Calculated properties

Zn impurity at the (20-21) symmetric tilt boundary with [1-210] tilt axis in hexagonal close-packed Ru (one segregated atom for every 0.72 nm² of boundary) was studied in r2SCAN (remark: not checked against measurements; the host has moments that may be an artifact), where its E(solute at its as-cleaved free-surface site) − E(solute on a substitutional site in bulk Ru) equals -1.51 eV. Within PBEsol, IrPdB (Fdd2) (at the r2SCAN equilibrium geometry, lattice constants ordered c < a < b) is found to have a specific Sharvin conductance, (111) plane of 0.468 ×10¹⁵ S/m². The etch step (*N)2(*NH)SiCl + HF(g) + NH3(g) → (*N)2(*NH)SiF + HCl(g) + NH3(g) (HF replacing Cl, with NH3 as the proton's relay) on Cl/NH-terminated β-Si3N4(0001) (6.0 Cl/nm², 6.0 NH/nm²) (1.50 nm² surface cell) was studied in rev-vdW-DF2//r²SCAN+rVV10 (remark: r2SCAN+rVV10 missed its lab check on barriers; a higher saddle may lie on the way; the saddle covers only a later part of the step), where its forward barrier from the adsorbed state equals 0.88 eV, its relative TS energy (separated reactants = 0) equals -0.05 eV and its overall reaction barrier, taken as the greatest climb from any state to a later one on the energy profile including desorption equals 0.92 eV. HF-exposed hydroxylated m-HfO2(001) (starting surface 7.6 bridging OH/nm², HF uptake 3.8 per nm²) (1.05 nm² surface cell) was studied in HSE06//r²SCAN+rVV10, where its vacuum potential energy step change from the unmodified surface, relative to the deep-slab potential equals 0.23 eV. Within PBEsol on rescaled r²SCAN geometries, a freestanding (100) thin film (t = 1.02 nm) of Al3Sc (Pm-3m) (conduction along [011] at 300 K, 5 layers of atoms, each face ending in aluminum) (remark: not checked against measurements) is found to have a Sharvin conductance per unit width with E_F shifted by -0.2 eV of 6.82 G₀/nm, a Sharvin conductance per unit width with E_F shifted by -0.1 eV of 5.89 G₀/nm, a Sharvin conductance per unit width with E_F shifted by +0.1 eV of 8.31 G₀/nm and a Sharvin conductance per unit width with E_F shifted by +0.2 eV of 8.92 G₀/nm. An O atom (bonded to 3 In and 1 Zn; to 2 In and 1 Zn without the defect; 2.61 Å from the defect) at interstitial H (charge -1; as H on metal; nearest metals In at 1.8 Å, Zn at 1.8 Å, In at 3.0 Å, Zn at 3.1 Å and Zn at 3.2 Å) in a-InGaZnO (In:Ga:Zn = 2:1:2) was studied in HSE06 on r²SCAN geometries (remark: such values missed their lab check; a learned potential made the glass; usually not the lowest form at this charge; the sign means little, as η is near 1), where its oxygen-17 quadrupolar coupling C_Q equals 2.57 MHz. Tricarbonyl(trimethylenemethane)ruthenium adsorbed on 2×1 reconstruction of the Si0.5Ge0.5 (100) surface terminated with one hydrogen per dimerized atom (1.22 nm² supercell) was studied in transition-state theory on optB88-vdW//r²SCAN+rVV10 (remark: not checked against measurements; one random arrangement of the alloy), where its log10 of the rate coefficient for molecular desorption in s⁻¹ at 150 °C equals 11.5 and its log10 of the rate coefficient for molecular desorption in s⁻¹ at 250 °C equals 12.6. Within r²SCAN+rVV10, the reaction OH* + OctPO3H2 → C8H18O3P* + H2O (OctPO3H2 = octylphosphonic acid) on SiOCH, modeled as methylated amorphous SiO2 with 2.8 Si-CH3 and 1.4 OH per nm² (2.90 nm² supercell) (remark: one patch of a glass that a learned potential made; the slab may have a lower form) is found to have a length of the Si-O bond created by the reaction, measured in the product of 1.63 Å. Within ωB97M-V/C-PCM//B3LYP-D4, the aqueous cleavage of the Si-N bond of Si(OH)3-NHSiF3 (a cluster model of silicon nitride) by OH⁻ (3 further explicit waters, etchant at 1 mol/L, associative path) (remark: this method missed its lab check; the change with temperature is unreliable; a lower path may exist; ωB97M-V's Si-N barriers are far below those from measured etch rates) is found to have a common logarithm of the transition-state theory (TST) rate per bond per second in 1 molar etchant at 80 °C of 0.3. an isolated neutral Ge–I atom pair (for the lowest-energy unrestricted determinant found) was studied in scalar-relativistic LDA (remark: unlike r2SCAN's), where its 2M_S at R = 0.7 Å equals 1. Within scalar-relativistic r²SCAN, a free pair of neutral zinc atoms (energetically lowest electronic state obtained) is found to have a gap from the lowest to the next electron configuration found with the atoms 0.25 Å apart of 0.12 eV, a gap from the lowest to the next electron configuration found with the atoms 0.3 Å apart of 0.34 eV, a gap from the lowest to the next electron configuration found with the atoms 0.35 Å apart of 0.32 eV, a gap from the lowest to the next electron configuration found with the atoms 0.4 Å apart of 0.59 eV, a gap from the lowest to the next electron configuration found with the atoms 0.45 Å apart of 0.12 eV and a gap from the lowest to the next electron configuration found with the atoms 0.5 Å apart of 0.34 eV. the formation of iPr-amd* and SiI2* from SiI2N(C(CH3)(NCH(CH3)2))(CH(CH3)2)* on the CoSi2(111) surface terminated by Si atoms (iPr-amd: N,N'-diisopropylacetamidinate) was studied in optB88-vdW//rev-vdW-DF2 (remark: the same calculation in rev-vdW-DF2 missed its lab check), where its forward activation barrier from the adsorbed reactant equals 0.90 eV. Within HSE06 (relaxed in HSE06), O-site Cl in amorphous Ga-Zn mixed oxide ([Ga]:[Zn] = 1:2) (n-type limit (E_F at the CBM), ½Cl2 and ½O2 reservoirs, O site with pre-defect bonds to Zn of 1.90, 1.92, 1.95 and 2.04 Å) (remark: a learned potential made the glass; not checked against measurements; one site in one model; includes a lasting rearrangement of the glass) is found to have a ΔE_f (charge +1) of 1.79 eV. Within HSE06, Pca2₁ HfO2 with 3.12% Ta on cation sites and 1.56% N on anion sites (fully relaxed, one Hf31TaO63N special quasirandom structure (SQS), single-domain, x_1 along the long axis and x_3 along P, with P referenced to fluorite) (remark: not checked against measurements) is found to have an elastic tensor component C44 of 100 GPa, an elastic tensor component C55 of 92 GPa and an elastic tensor component C66 of 135 GPa. Within r²SCAN+rVV10, substitutional Mg on the Sn site in freestanding 1T-SnSe2 monolayer (remark: one charge is never the lowest in HSE06 (negative U); such values missed their lab check) is found to have a (2+/+) thermodynamic transition level above the valence band edge of -0.14 eV, a (2+/+) thermodynamic transition level below the conduction band edge of 1.25 eV, a defect level ε(+2/+1) with respect to the vacuum level of -6.48 eV, a (+/0) thermodynamic transition level above the valence band edge of -0.12 eV, a (+/0) thermodynamic transition level below the conduction band edge of 1.22 eV and a defect level ε(+1/0) with respect to the vacuum level of -6.46 eV. A Cl atom (bonded to Mo, and to Ga of the surface; accepting an H bond from O) of intact adsorbed MoO2Cl2 on amorphous InGaZnO4 with 6.9 OH per nm² (coverage 0.86 per nm²) was studied in r²SCAN ΔSCF on r²SCAN+rVV10 geometries (remark: its lab check passed, but had no case like this; one small patch, and a learned potential made the glass; the surface is metastable, as it has a lower form; partly dissociated, with a bond stretched by over 18%; at best metastable, as a reacted form is lower; a bond of the surface opens), where its E_B(Cl 2p3/2) (adsorbate-free surface E_vac = 0, calibrated to one experimental line) equals 203.61 eV. Within ωB97M-V//ωB97X-D3(BJ), gaseous RuH2Cl2⁺ (rearranged, cation of: dichlorodihydridoruthenium) is found to have a spin multiplicity of the lowest electronic state of 4. Within PBEsol ΔSCF on HSE06 geometries, the mean line of the regular Ge atoms inside the amorphous GeO2 in a stack of crystalline Ge(001) with a nitrided GeO2 overlayer (remark: one small model of the interface; includes this model's interface dipole) is found to have a difference of the Ge 2p binding energy from that of gaseous GeH4 (the solid's counted from the valence band maximum of Ge, and the gas's from the vacuum level) of -5.12 eV. electron ionization of gaseous RuH2(CO)3 with neutral loss of RuH2(CO)2 to leave CO⁺ and 2 free electrons was studied in r²SCAN-D4//ωB97X-D3(BJ) (remark: not checked against measurements), where its thermochemical onset at 0 K equals 15.62 eV. gaseous OsOCl2⁺ (doublet, cation of: dichlorooxoosmium) was studied in ωB97X-D3(BJ), where its ω_harm (mode 1 of 6, numbered by increasing wavenumber) equals 123 cm-1, its ω_harm (mode 2 of 6, numbered by increasing wavenumber) equals 133 cm-1, its ω_harm (mode 3 of 6, numbered by increasing wavenumber) equals 212 cm-1, its ω_harm (mode 4 of 6, numbered by increasing wavenumber) equals 487 cm-1, its ω_harm (mode 5 of 6, numbered by increasing wavenumber) equals 506 cm-1 and its ω_harm (mode 6 of 6, numbered by increasing wavenumber) equals 1172 cm-1. Within rev-vdW-DF2, the reaction Ti(N(CH3)2)2Cl2* + AlH3* → Ti(N(CH3)2)2Cl* + AlH3Cl* on Al-terminated γ-TiAl(110) (remark: this method puts whole depositions too far uphill; a bond is so stretched that an adsorbate may be little more than its pieces) is found to have an energy of reaction with all species adsorbed separately of -0.34 eV. Within PBE0-D3(BJ), the gas-phase reaction Al(N(CH3)2)F2 → Al(CH3N)F2 + CH3 (remark: not checked against measurements) is found to have a ΔH_298K of reaction of 364.0 kJ mol⁻¹ and a reaction entropy change, ΔS_r, at 298 K and 1 bar of 190 J/(mol K). Within optB88-vdW//rev-vdW-DF2, Ni5P4 (P6_3mc) (remark: not checked against measurements) is found to have an enthalpy of formation at 298 K from solid Ni and black phosphorus (harmonic approximation) of -0.445 eV atom⁻¹. An S atom (bonded to 3 Ir of the surface) of adsorbed atomic S on bare Ir(111) surface (surface concentration Γ = 0.98 nm⁻²) was studied in r²SCAN+rVV10, where its S–Ir bond length to the surface equals 2.29 Å and its height relative to the topmost heavy atom of the surface before adsorption equals 1.7 Å.